Computed values

compound & symmetry & functional & result \\
\hline
BaSrCoWO6 & R3m, No. 160 & r²SCAN+U & first-neighbor distance r(W–O) 1.92 Å; first-neighbor distance r(Co–O) 2.10 Å; first-neighbor distance r(Sr–O) 2.83 Å; first-neighbor distance r(Ba–O) 2.84 Å \\
CrP2O7 & P2_1/c, No. 14 & r²SCAN+U & first-neighbor distance r(P–O) 1.52 Å; first-neighbor distance r(Cr–O) 1.88 Å \\
Ba2LaMoO6 & C2/m & r²SCAN+U & first-neighbor distance r(Mo–O) 1.91 Å; first-neighbor distance r(La–O) 2.36 Å; first-neighbor distance r(Ba–O) 2.74 Å \\
Li2MgPt2O6 & C2/m & r2SCAN meta-GGA & first-neighbor distance r(Pt–O) 2.01 Å; first-neighbor distance r(Mg–O) 2.02 Å; first-neighbor distance r(Li–O) 2.11 Å \\